Computed values

We ran r2SCAN on Cs2In7Bi [P-4m2] and found that its reflectance at 450 nm is 49 %, its reflectance at 550 nm is 52 %, its reflectance at 633 nm is 59 % and its reflectance at 650 nm is 58 %. We ran r2SCAN on LaIrPH [P4/nmm] and found that its reflectance at 450 nm is 42 %, its reflectance at 550 nm is 46 %, its reflectance at 633 nm is 46 % and its reflectance at 650 nm is 46 %.